First-principles data

| Crystal | Symmetry | Case | Method | Remark | Result |
|---|---|---|---|---|---|
| melt-quenched amorphous InGaZnO4 (quench rate 3 K/ps) | - | O atom (neighbours Zn at 1.91 Å (which has 4 O), Zn at 1.93 Å (5 O), In at 2.10 Å (5 O); 3.64 Å from the defect) at an O vacancy holding one H (charge +1; as H on metal; the missing O was bonded to 2 In, 1 Ga and 1 Zn; nearest metals In at 2.1 Å, Zn at 2.2 Å, Ga at 2.2 Å, In at 2.8 Å and Ga at 3.3 Å) | r²SCAN ΔSCF | not checked against measurements; a learned potential made the glass; includes a lasting rearrangement of the glass; without the cell's charged background, about 0.2 eV higher per unit of positive charge | O 1s XPS binding energy shift vs. the mean over O atoms in the defect-free film -1.18 eV |
| amorphous In-Ga mixed oxide with a molar In-to-Ga ratio of 1:1 | - | Ga atom (bonded to 4 O; 2.35 Å from the defect) at an O vacancy (charge +2; the missing O was bonded to 1 In and 2 Ga; nearest metals Ga at 2.3 Å, Ga at 2.3 Å, Ga at 2.6 Å, Ga at 2.8 Å and In at 3.1 Å) | LAK on r²SCAN geometries | such values missed their lab check; a learned potential made the glass | ⁷¹Ga C_Q 13.2 MHz |
| acid hydrolysis of the Si–C bond in the low-k organosilicate cluster model Si(OSiH3)3-CH3 by aqueous H3O⁺ | - | extra explicit H2O: 3, etchant: 1 mol/L, pathway: direct, no adduct | PBE0-D3(BJ)/SMD//B3LYP-D4 | this method missed its lab check; probably too high, as the hydronium must stay beside the bond | Gibbs free energy of association of the separated reactants into the reactant complex at 25 °C 37.8 kJ mol⁻¹; Gibbs energy of the transition state relative to the separated reactants (Si-O forms, Si-C breaks and 3 H transfers, 25 °C) 200.9 kJ/mol; product-complex free energy at 25 °C, referenced to the free reactants -37.1 kJ mol⁻¹ |
| a-In–Ga–Zn–O with cation ratio In:Ga:Zn = 1:3:2 | - | O atom (bonded to 3 Ga at 1.86 to 1.89 Å), undefected host, quenched structure no. 1 | r²SCAN with semicore states | such values missed their lab check; a learned potential made the glass | C_Q (e²qQ/h) of ¹⁷O 5.65 MHz |
| pristine TiN(100) | - | surface N atom (bonded to 5 Ti, and to Mo of the adsorbate; 0.1 Å above the adsorbate-free surface's top heavy atom) beside intact adsorbed MoCl5, surface concentration Γ = 0.86 nm⁻² | r²SCAN+rVV10 | may be in another magnetic state | length of the shortest nitrogen–titanium bond 2.08 Å; longest N–Ti bond length 2.16 Å; bond length between surface N and adsorbate Mo 2.24 Å |
| gaseous Ta(O)H2 | - | name: dihydridooxotantalum | ωB97M-V//ωB97X-D3(BJ) | - | ΔE_relax (cation, neutral geometry → cation geometry) -0.36 eV |
| gaseous ZnEt(tBu)⁻ | - | doublet, anion of: (tert-butyl)(ethyl)zinc | ωB97X-D3(BJ) | the ion is at best metastable | zero-point energy correction 4.973 eV |
| Mg-doped zincblende Al0.67Sc0.33N (18.8% cation substitution) with charge-compensating vacancies on 6.25% of the N sites | - | σ = 0, single SQS configuration, Al23Sc16Mg9N45 | HSE06 on r²SCAN+rVV10 geometries | this method missed its lab check | computed band gap (counting any defect levels) 2.1 eV |
| Ca5Pt3 | I4/mcm | r2SCAN structure | r²SCAN+SOC | - | ballistic conductance per unit area across the (001) plane 0.234 ×10¹⁵ S/m²; ballistic conductance per unit area across the (100) plane 0.187 ×10¹⁵ S/m²; ballistic conductance per unit area across the (110) plane 0.186 ×10¹⁵ S/m²; ballistic conductance per unit area across the (101) plane 0.221 ×10¹⁵ S/m²; ballistic conductance per unit area across the (111) plane 0.212 ×10¹⁵ S/m² |
| Si DB with Si_2O backbonding near the Al2O3/Si(001) interface | - | 0.6 Å into the Si from interface 2, the lower (001) face of Si against Al2O3, total charge 0, reaction: Si-H → bare Si + H in a nearby bond | HISS | one path at one site in one model; the same calculation in HSE06 missed its lab check | Ea,fwd 2.97 eV; reverse barrier 0.73 eV; ΔE = E_final − E_initial 2.24 eV |
| initially clean amorphous HfO2 after adsorption of 7.5 HCl/nm² | - | reaction HCl(g) → HCl(surface, split or whole), 1.20 nm² surface cell | r²SCAN+rVV10 | not checked against measurements; a rebuilt layer, which a real surface needn't reach; one patch of a glass that a learned potential made | mean ΔE_rxn from zero up to this coverage -1.37 eV; average ΔE of reaction over the coverage range from 5.0 per nm² to the present coverage -0.65 eV |
| clean (0001) surface of ruthenium | - | reaction Hf(NMe2)4 → Hf(NMe2)3* + NMe2* (Hf(NMe2)4 = tetrakis(dimethylamido)hafnium) at a full inhibitor layer of 1-hexyne (bound by BuCCH → C6H9* + ½ H2; 6.3 per nm²), less one molecule per cell,, 1.57 nm² supercell | r²SCAN+rVV10 | not checked against measurements; from a constrained structure, not a true saddle | transition-state level, with the zero of energy at the separated reactants 5.28 eV; transition-state energy relative to the adsorbed state 5.88 eV; transition-state destabilization by the inhibitor (positive if raised), inhibited minus uninhibited surface at their respective best sites 8.47 eV |
| tetragonal P42/nmc Hf0.5Zr0.5O2 with Ce substituting 3.12% of the cations | - | σ = 0, single SQS configuration, Zr16Hf15CeO64 | r2SCAN | - | shortest cell edge in the pseudocubic setting 5.087 Å; intermediate-length cell edge in the pseudocubic setting 5.088 Å; longest pseudocubic lattice parameter 5.223 Å |
| Pca2_1 ZrO2 (101) slab in vacuum (8 cation layers) | - | polar axis ∥ c, biaxial strain ε = +1.5%, 1 × (OH⁻ on the +P face, H⁺ on the −P face) added per 38 Å² surface cell | r²SCAN+rVV10 | not checked against measurements | bulk-referenced out-of-plane strain between cation planes 7 and 8 (labeled from the face with positive bound polarization charge) -11.6 % |
| S-doped InP (F-43m, 7.3×10²⁰ cm⁻³, 3.7% of P sites substituted) | - | non-SOC calculation, ordered array of charge-neutral dopants, undoped r2SCAN+rVV10 cell parameters | TASK on r²SCAN geometries | the same calculation in HSE06 missed its lab check; the band is ill-defined at some k-points; the sampled k-points may miss some valleys | electron optical mass 0.297 mₑ; bare plasma energy 1.84 eV |
| beryllium-doped ZrO2 in the polar Pca2_1 phase, Be on 6.25% of cation sites with compensating V_O on 3.12% of O sites | - | zero stress, single Zr30Be2O62 SQS, single domain, axis 1 ∥ long axis, axis 3 ∥ P (fluorite reference) | HSE06 | not checked against measurements | C11 316 GPa; C22 357 GPa; C33 359 GPa; C23 118 GPa; C13 91 GPa; C12 119 GPa |
| layer of (100)-oriented o-HfO2 with an amorphous SiO2 underlayer | - | Si atom (bonded to 4 O at 1.56 to 1.67 Å; 4.1 Å from the defect's centre; 0.4 Å into the amorphous SiO2 from the interface) at interstitial O (charge 0; 1.3 Å into the amorphous SiO2 from the interface) in a stack | HSE06 | one small model of the interface | Si IAO charge (ground state) 1.77 e |
| pristine (111) facet of Cu | - | ordered monolayer of the thiol C12H23F3S (R-SH → RS* + ½ H2, R = 12,12,12-trifluorododecyl) | r²SCAN+rVV10 on rev-vdW-DF2 geometries | not checked against measurements; without the metal adatoms that real thiolates bind; a small difference, which magnifies errors | reaction energy ΔEr per molecule inserted into the monolayer (from 3.04 to 3.64 molecules/nm², negative if downhill) -2.4 eV; reaction energy ΔEr per molecule inserted into the monolayer (from 3.64 to 4.55 molecules/nm², negative if downhill) -2.1 eV |
| a-SiO2 with a surface OH coverage of 4.1 per nm² | - | reaction Mo(cht)(CO)3 → Mo(cht)(CO)2* + CO (Mo(cht)(CO)3 = tricarbonyl(cycloheptatriene)molybdenum) at a full inhibitor layer of bis(dimethylamino)dimethylsilane (bound by SiMe2(NMe2)2 + H* → SiC4H12N* + C2H7N; 2.1 per nm²), less one molecule per cell,, surface cell area 1.45 nm², p = 10 Pa | transition-state theory on optB88-vdW//r²SCAN+rVV10 | not checked against measurements; one patch of a glass that a learned potential made; the reference layer relaxed to a lower form; the separated products may be too high; the slab has a lower form; with estimated vibrations | Arrhenius activation energy for product desorption into the gas phase at 250 °C 0.48 eV; log10 of the desorption rate constant of the gaseous product in s⁻¹ at 250 °C 8.9 |
| w-AlP with a 180° domain wall on (31-40) | - | stepped IDB* (a kink each 3½ cells), propagating through movement of those kinks, under -3% c-plane biaxial strain | PBEsol | not checked against measurements | domain wall formation energy (DWE) 268.3 mJ/m²; Ea for one-step motion of the whole domain wall, per unit area 133.0 mJ/m²; ΔP between the adjacent domains 197.8 μC/cm2 |
| gaseous ZnMe(OSiMe3)⁻ | - | doublet, anion of: methyl(trimethylsiloxo)zinc | ωB97X-D3(BJ) | the ion is at best metastable | centre-to-ligand Zn–C distance 2.041 Å; d(Zn–O) 1.929 Å; C–Zn–O angle 120 degrees |
| gaseous TeH(tBu)⁻ | - | doublet, in loosely held pieces, anion of: (tert-butyl)hydridotellurium | ωB97X-D3(BJ) | - | closest Te-H distance 1.663 Å; closest Te-C distance 4.253 Å |
| amorphous Ga-Zn mixed oxide with a molar Ga-to-Zn ratio of 1:5 | - | Zn atom (neighbours O at 1.91, 1.93 and 1.93 Å; nearest metal Zn at 2.95 Å; 1.92 Å from the defect) at an O vacancy (charge +1; the missing O was bonded to 4 Zn; nearest metals Zn at 1.7 Å, Zn at 1.9 Å, Zn at 2.1 Å, Zn at 2.5 Å and Zn at 3.4 Å) | LAK on r²SCAN geometries | a learned potential made the glass; this form is never the stable one in HSE06 | s-orbital spin population in the atom's PAW sphere 0.004 electrons; p-projected spin density integrated over the atomic PAW sphere 0.016 electrons; spin-up minus spin-down d occupation in the atom's PAW sphere 0.012 electrons |
| O vacancy in amorphous In–Zn–O with a cation ratio In:Zn of 1:1 | - | mean over samples | HSE06 + transition-state theory with r²SCAN prefactors | a learned potential made the glass; not checked against measurements | activation energy for defect diffusion (charge +2, 100–400 °C) 1.21 eV |